hexagonal Ge2Bi2Te5 (P-3m1), -2.4% biaxial strain in the (0001) plane, other dimensions held by r2SCAN+rVV10 => calculated min. direct gap 0.593 eV